Simulation summary

1. amorphous InGaZnO4, Zn atom (bonded to 5 O at 1.97 to 2.17 Å), melt-quench model no. 8, without defects: r2SCAN with semicore states (remark: such values missed their lab check; a learned potential made the glass) quadrupole coupling C_Q of ⁶⁷Zn -16.1 MHz